GeS (R3m, no. 160) was studied in DFT-PBEsol, where its bulk modulus equals 54 GPa. In experiments on GeS (alpha-SnS type, Pnma), the bulk modulus is 40.7 GPa. Cd2HgSe3 (P3m1, no. 156) was studied in DFT-PBEsol, where its bulk modulus equals 52 GPa.